First-principles data

Formula & System & Method & Remark & Core-level Cu 2p binding-energy shift (relative to Cu on Hf's site at charge -3) [eV] \\
\hline
monoclinic HfO₂ & Sc_{Hf}-Cuᵢ associate, charge 0, atom: Cu with 5 O at 2.00 to 2.25 Å, 1 Sc at 2.44 Å and 2 Hf at 2.65 to 2.82 Å, part of the defect & HSE06 ΔSCF on r2SCAN geometries & such values missed their lab check, which had only other elements & 2.58 \\